Calculated properties

compound	symmetry	system	functional	remark	result
ordered RbBr0.5I0.5	P4/mmm, tetragonal	on the lattice of Cs2BrI	GGA-PBE	-	mean electronic dielectric constant ε∞ 2.800
ordered In0.5Sc0.5N	P-4m2, tetragonal	on the lattice of GaScN2	LDA	-	mean electronic dielectric constant ε∞ 6.554
Al4PAs3	Amm2	-	GGA-PBEsol	doubtful	mean electronic dielectric constant ε∞ 9.187; directionally averaged long-wavelength refractive index 3.031
alpha-trigermanium tetranitride	-	-	PBEsol+D3(BJ)	-	mean electronic dielectric constant ε∞ 4.963